The reaction Sn(OiPr)4* + 4 H* (on O) → Sn vacancy holding 4 H + Sn(OiPr)4(g) at a top Sn atom (originally bonded to 5 O) on bare (110) surface of rutile SnO2 (1.29 nm² surface cell) was studied in r²SCAN+rVV10 (remark: not checked against measurements; a state may be metastable; sensitive to the slab's thickness), where its desorption energy of the etching product equals 3.69 eV.
Within HSE06-D3(BJ)//r²SCAN+rVV10, the reaction Zr(acac)3* + F* → Zr vacancy + ZrF(acac)3(g) at a top Zr atom (originally bonded to 6 F; already out on the surface, 6.4 Å from its lattice site) on fluorinated (-111)-oriented slab of monoclinic ZrO2 with 18.0 × 10¹⁴ fluorine atoms per cm² (on a reconstructed surface, cell area 1.33 nm²) (remark: not checked against measurements; crowded by its periodic images; the surface has many rebuilt forms, and lower ones may exist; the surface is metastable, as it has a lower form) is found to have a desorption energy of the etching product of 4.27 eV.
The reaction Hf(CH3COO)4* → Hf vacancy + Hf(CH3COO)4(g) at a top Hf atom (originally bonded to 6 F) on HfF4 (100) surface (1.52 nm² surface cell) was studied in RPBE//r²SCAN+rVV10 (remark: not checked against measurements; a state may be metastable), where its desorption energy of the etching product equals -0.56 eV.
Within rev-vdW-DF2//r²SCAN+rVV10, the reaction AlBr3* → Al vacancy + AlBr3(g) at a top Al atom (originally bonded to 6 F) on sixfold-coordinated site on the α-AlF3 (01-12) surface (1.92 nm² surface cell) (remark: not checked against measurements; a state may be metastable) is found to have a desorption energy of the etching product of 2.58 eV.